First-principles data

* Pt16ZrSn15 (space group P-6m2, #187): BEEF-vdW density of electronic states g(E) within roughly 0.4 eV on either side of the Fermi level 0.374 states/eV per atom
* MnFeS3 (space group P21/m, #11), (010) surface plane, 8.1 Å film: LDA (remark: doubtful) net magnetization 0.28 μB/atom
* Bi5Sb7 (space group Cm, #8): GGA-PBEsol volume per atom 31.9 Å^3/atom
* LiAgGa2Se4 (space group I-4, #82), tellurium dopant on a selenium site (TeSe), 1 in 20: GGA-PBEsol substitutional energy 0.57 eV
* Li14Cu2O9 (space group P-3, #147): PET-OMat-S (machine-learned potential) modulus of rigidity (Hill average) 41.21 GPa, Young's modulus E in the Hill approximation 106.0 GPa, elastic stiffness coefficient c11 143.1 GPa, elastic stiffness coefficient c12 51.91 GPa, elastic stiffness coefficient c13 54.86 GPa, elastic stiffness coefficient c33 133.6 GPa
* CaYO2Cl (space group C2/m, #12): r²SCAN ΔE_f -3.39 eV atom⁻¹
* VGa2O4 (space group Imma, #74), molybdenum dopant on a vanadium site (Mo_{V}), 1 in 4: PBEsol+DMFT largest local d moment surviving at long times in the paramagnet 2.906 μB, largest instantaneous d-electron local moment 2.988 μB
* Mg2GaGe (space group P21/m, #11): r²SCAN density of electronic states g(E) within roughly 0.2 eV on either side of the Fermi level 0.191 states/eV per atom
* Ta2Zn3Al3 (space group Pmmm, #47), neutral zinc antisite on the aluminum site (ZnAl) (site 2 of 3), 32-atom cell: GGA-PBEsol density of electronic states g(E) within roughly 0.4 eV on either side of the Fermi level 0.303 states/eV per atom
* ZnCdHgS3 (space group Cc, #9): Stillinger-Weber (force field) polycrystalline transverse sound velocity 2.222 km s⁻¹, Debye temperature Θ_D from the average sound velocity 259.9 K
* HHgOF (space group Pmn21, #31): r²SCAN effective mass of electrons 0.33 m₀
* ordered TlBr0.8I0.2 (space group I4/mmm, #139), (110) surface plane, 13.3 Å film: BEEF-vdW ionization potential 5.34 eV
* URu2Si2 (space group I4/mmm, #139), (100) surface plane, 4.1 Å film: GGA-PBEsol (remark: not the ground state) mean NN distance 2.488 angstrom, film thickness measured between the outermost atomic centers 2.632 angstrom, minimum nearest-neighbour distance 2.375 angstrom
* SmZn2Al2 (space group I4/mmm, #139): GGA-PBEsol (remark: not the ground state) ΔE_f -0.38 eV atom⁻¹
* Ti3TaAl2N2 (space group P3m1), neutral Ta-on-Ti antisite (site 2 of 3), 32-atom cell, from the pure elements: GGA-PBEsol E_f 0.84 eV
* Li7AuN2 (space group Cmmm), O substituting for N, 1 in 12: HSE substitutional energy -4.33 eV
* güggenite (MgCu2O3), antimony dopant on a magnesium site (SbMg), 1 in 8: HSE (remark: doubtful: the cells may differ in a second way, such as a distortion that only some of them made, so their differences needn't come from the stated change) substitutional energy 2.76 eV
* Au2Cu3 (space group R-3m, #166): WC density of electronic states g(E) within roughly 0.2 eV on either side of the Fermi level 0.302 states/eV per atom
* Sc2S2Te (space group Immm): GGA-PBEsol bulk modulus K 53 GPa
* ZnBr2 (space group I-42d, #122), (110) surface plane, 8.2 Å film: HSE E_surf 0.18 J/m²
* β-FeB4O7, aluminum dopant on a boron site (AlB) (site 2 of 2), 1 in 16: r2SCANh (remark: doubtful) calculated largest gap near E_F 2.600 eV
* Ca2MoN3 (space group P-1, #2), (100) surface plane, 9.8 Å film: r²SCAN E_surf 1.12 J/m²
* HfFeGe (space group I4/mmm, #139), (100) surface plane, 7.5 Å film: GGA-PBEsol density of electronic states g(E) within roughly 0.2 eV on either side of the Fermi level 0.694 states/eV per atom, DOS spin polarization near E_F -17.82 %, largest atomic spin magnetic moment 2.021 μB
* tetragonal scheelite BiVO4 (space group I41/a, #88): HSE calculated energy band gap 3.41 eV